At the PET-OMat-S (machine-learned potential) level, tetragonal BaMg2Cu2 (space group I4/mmm) (+1.5% axial strain along [001] at fixed cross-section) shows a lowest optical phonon frequency at Γ (imaginary shown as negative) of 88.93 1/cm.
At the DFT-PBEsol level, LaPbSbO6 (space group P312) (+2% biaxial strain in the (11-20) plane, other dimensions held) shows a lowest optical phonon frequency at Γ (imaginary shown as negative) of 93.88 1/cm, a one-third of the trace of the high-frequency dielectric tensor of 4.571 and a long-wavelength index of refraction (isotropic average) of 2.138.
At the DFT-PBEsol level, orthorhombic Mg3MoP4 (space group Pmn21) (uniaxial strain ∥ [100]: -0.5%) shows a lowest optical phonon frequency at Γ (imaginary shown as negative) of 44.49 1/cm.
At the DFT-r2SCAN level, hexagonal Sc2SbBi (space group P63/mmc) ((0001)-plane biaxial strain: +1.5%, cell clamped out of plane) shows a lowest optical phonon frequency at Γ (imaginary shown as negative) of 55.19 1/cm.